Simulation summary

DFT-PBEsol gives triclinic C6Hf4NbW3 in #1 an E_form of -0.67 eV per atom.
DFT (r2SCAN) gives lead incorporated on the antimony sublattice (PbSb) in tetragonal Cu2LiSbSe4 in #121 (1 in 4) a substitution energy of -0.11 eV.
HISS gives the (11-20) surface of Sc4InC2S in P-6m2 (8.4 Å film) a WF of 3.34 eV.
BLYP predicts that monoclinic BaCa3La2Nb2O12 in #6 (remark: doubtful: it includes the strain energy of another functional's geometry) has a ΔH_mix relative to Ba2LaNbO6 (C2/m) and Ca2LaNbO6 (C2/m) of 20.62 meV per atom.
PET-OMat-S (machine-learned potential) predicts that a neutral S interstitial in Zn6S2SeTe3 in Cm (36-atom cell, from the pure elements) has a formation energy E_f of 0.81 eV.
DFT (r2SCAN) predicts that tetragonal AlN2Sc in #115 has a G_VRH of 64.86 GPa, a Young's modulus (Voigt–Reuss–Hill average) of 173.0 GPa, a ΔH_mix relative to AlN (F-43m) and ScN (F-43m) of 111.4 meV per atom, a Voigt-Reuss-Hill Poisson ratio ν_VRH of 0.334, a longitudinal acoustic velocity (polycrystalline average) of 8.802 km s⁻¹ and a transverse wave speed cT in a polycrystalline solid of 4.396 km s⁻¹.
DFT (r2SCAN) predicts that the (110) surface of Ga2Al3O8 in C2/m (14.5 Å film) has a DOS within ~0.2 eV of EF of 0.443 states/eV per atom.
DFT (r2SCAN) predicts that trigonal Ag5Co7Cu2 in #156 has an a of 2.663 angstrom and a c-axis lattice parameter of 30.46 angstrom.
Measurements on Au (Fm-3m) find a work function of 5.2 eV (polycrystal). hybrid DFT (HSE06) predicts that the (10-11) facet of face-centered cubic Au (12.1 Å film) (remark: doubtful: the k-mesh, or the interpolation on it, may be too coarse) has a WF of 5.20 eV.
DFT-PBEsol gives the neutral sulfur vacancy (VS) (site 1 of 2) in orthorhombic S3Sc4 in #65 (28-atom cell, Sc-rich) a formation energy E_f of 0.76 eV.
DFT-PBEsol gives triclinic As7Mg4P in #1 a volume per atom of 26.3 Å3/atom.
DFT-PBEsol predicts that neutral interstitial oxygen (O_{i}) in tetragonal AlNbO6Sr2 in #87 (40-atom cell, from the pure elements) has a formation energy E_f of 1.66 eV.
hybrid DFT (HSE06) predicts that tin incorporated on the magnesium sublattice (SnMg) in monoclinic LaMg2Pt2 in #10 (1 in 12) has a DOS within ~0.4 eV of EF of 0.429 states/eV per atom.
HSE03 gives tetragonal Al3MoSc4 in #139 an elastic modulus C44 of 84.34 GPa and a Voigt-Reuss-Hill Poisson ratio ν_VRH of 0.237.
r2SCAN+D4 gives copper incorporated on the mercury sublattice (CuHg) in orthorhombic CdHg2S3 in #36 (1 in 12) (remark: doubtful) a total magnetization of the cell of 0.472 Bohr magnetons and a largest local spin magnetic moment μ_spin of 0.172 Bohr magnetons.
hybrid DFT (HSE06) gives the (11-20) facet of rhombohedral Au2GeSb in #166 (7.9 Å film) a calculated VBM–CBM gap of 0.00 eV.